Simulation summary

formula, system, functional, remark, long-range migration barrier from the deepest site (charge +1) [eV]
H interstitial in low-density amorphous InGaZnO4 (4.75 g/cm³), "168-atom cell, configuration 5", DFT-r2SCAN, "a learned potential made the glass; the activation energy is too high, to judge by measurements", 1.58